First-principles data

SevenNet-l3i5 (machine-learned potential) gives C3 Se1 Zn3 (space group No. 187) an atomic volume of 13.4 Å³/atom.
rVV10 gives Bi2 S1 Sb2 Se1 Te4 (space group No. 8) (ε_[001] = +2%, uniaxial) an elastic strain energy of 1.906 meV atom⁻¹ and a uniaxial stress (tension positive) of 0.951 GPa.
DFT-r2SCAN predicts that Ga4AlN2Sb3 (space group R3m) has a density ρ of 5.423 g/cm3, an average nearest-neighbor distance ⟨dNN⟩ of 2.235 angstrom, a lattice parameter a of 3.891 angstrom, a unit-cell parameter c of 48.99 angstrom and an average Sb-site bond length (4 nearest neighbors) of 2.583 angstrom.
DFT-PBEsol predicts that the Cs-K-Li-Bi compound CsKLiBi (space group No. 160) has a lowest zone-centre optic mode frequency (negative when imaginary) of 53.19 1/cm.
DFT-r2SCAN predicts that MnAl (space group Pm-3m) (+1.6% biaxial strain in the (110) plane, other dimensions held) has a net magnetic moment μ of 1.67 μB per atom.
r2SCAN+D3(BJ) predicts that Sr₂Sc₂O₅ (strontium scandium oxide) (space group No. 123) has an atomic volume of 14.3 Å³/atom.
SCAN predicts that Zr3C2 (space group C2/m) has a DOS near EF (about ±0.2 eV) of 0.362 states/eV per atom.
AM05 gives Al1 H1 Na1 P1 (space group No. 186) (pressurized to 2.5 GPa) a mean electronic dielectric constant ε∞ of 5.976, a polarization-averaged long-wavelength refractive index of 2.445 and an optical birefringence (extraordinary minus ordinary) of -0.399.
r2SCAN+SOC predicts that Mg4CuGa (space group I422) has a DOS near EF (about ±0.2 eV) of 0.350 states/eV per atom.
DFT-HSE06 gives CaCo₂Si₂ (calcium cobalt silicide) (space group No. 139) an enthalpy of formation of -0.41 eV per atom.
GAM predicts that Ba2 Ni1 O6 Se1 (space group No. 225) (remark: not the ground state) has an enthalpy of formation of -1.27 eV per atom.
DFT-PBEsol predicts that Zr₅Te (zirconium telluride) (space group No. 65) (pressurized to 8 GPa) has an atomic volume of 20.2 Å³/atom.
DFT-PBEsol gives W6GeSi (space group Pm-3) a DOS near EF (about ±0.2 eV) of 0.442 states/eV per atom, an isotropic shear modulus μ (Hill approximation) of 140.5 GPa, a polycrystalline Young's modulus (Hill) of 362.8 GPa, an elastic stiffness coefficient c11 of 538.8 GPa, an elastic stiffness coefficient c12 of 165.4 GPa and an elastic stiffness coefficient c44 of 116.0 GPa.
DFT-PBEsol gives CaRhAs (calcium rhodium arsenide) (space group No. 187) (remark: without LO-TO splitting) a maximum zone-center phonon frequency (no LO-TO splitting) of 265 1/cm.
DFT-HSE06 predicts that Mg₂CuAlSe₄ (magnesium copper aluminum selenide) (space group No. 121) has a calculated bandgap of 2.72 eV.
DFT (LDA) gives ZnSe (zinc selenide) (ε_[001] = +3%, uniaxial) an elastic strain energy of 3.287 meV atom⁻¹ and a uniaxial stress (tension positive) of 1.684 GPa.
DFT-HSE06 predicts that YGaAl₂N₄ (yttrium gallium aluminum nitride) (space group No. 25) (under uniaxial strain of +3.6% in the [010] direction, other dimensions fixed) (remark: without LO-TO splitting) has a maximum zone-center phonon frequency (no LO-TO splitting) of 704 1/cm.
PET-OMat-S (machine-learned potential) predicts that Al1 B1 Ga2 N4 (space group No. 156) has an isotropic shear modulus μ (Hill approximation) of 57.53 GPa, a polycrystalline Young's modulus (Hill) of 157.4 GPa, an elastic stiffness coefficient c11 of 264.2 GPa, an elastic stiffness coefficient c12 of 201.8 GPa, an elastic stiffness coefficient c13 of 102.9 GPa and an elastic stiffness coefficient c33 of 456.6 GPa.
DFT-r2SCAN predicts that Mo1 Nb1 Se1 Te3 (space group No. 156) ((0001) biaxial strain, ε∥ = +3%, ε⊥ = 0) has a net magnetic moment μ of 0.14 μB per atom.
TM predicts that MnP-type PdSi (space group Pnma) (-3% biaxial strain in the (001) plane) has a calculated bandgap of 0.00 eV. In experiments on unstrained PdSi (B31, Pnma), the band gap is 0 eV (a metal, no gap).
optB86b-vdW gives the Ti-Ta-W compound TiTa₂W₃ (space group No. 123) an atomic volume of 16.5 Å³/atom.
DFT-HSE06 gives SrCuSi (strontium copper silicide) (space group No. 187) an atomic volume of 22.9 Å³/atom.
DFT-PBEsol gives the Au-Ag compound Au₅Ag (space group No. 187) a c-axis resistivity–mean free path product of 11.20 10⁻¹⁶ Ω m².
DFT-HSE06 gives CdMgS₂ (cadmium magnesium sulfide) (space group No. 123) an atomic volume of 19.1 Å³/atom.
DFT-HSE06 gives the Sr-Ir-Zn-Cd compound Sr₆Ir₃ZnCd₂ (space group No. 8) an atomic volume of 35.2 Å³/atom.
DFT-r2SCAN predicts that MgCdZn₂S₄ (magnesium cadmium zinc sulfide) (space group No. 160) has a conduction-band effective mass of 0.21 m_e.
r2SCAN+D3(BJ) predicts that HfTi2S3Se2Te (space group Cm) has an enthalpy of formation of -1.45 eV per atom.
PET-OMat-S (machine-learned potential) gives LaMgNi2Ga2 (space group P-3m1) (remark: without LO-TO splitting) a maximum zone-center phonon frequency (no LO-TO splitting) of 293 1/cm.
PET-MAD-S 1.6 (machine-learned potential) gives the Hf-Ga-Bi compound Hf₂GaBi₃ (space group No. 115) an elastic stiffness coefficient c44 of 36.95 GPa, an isotropic Poisson ratio (VRH) of 0.279, a longitudinal acoustic velocity (polycrystalline average) of 3.316 km/s, a transverse sound velocity vt of the polycrystalline aggregate of 1.836 km/s and an elastic Debye temperature θD of 210.6 K.
vdW-DF-C09 predicts that ZnPb2Se3 (space group P-3m1) has an atomic volume of 25.4 Å³/atom.
DFT-r2SCAN gives BiAlO2S (space group P4mm) a lowest zone-centre optic mode frequency (negative when imaginary) of 127.7 1/cm.
HSEsol predicts that HfVW2 (space group Cmmm) (on the lattice of NbVW2) has a DOS near EF (about ±0.2 eV) of 0.733 states/eV per atom and a Fermi-surface average of vF of 4.825 10⁵ m/s.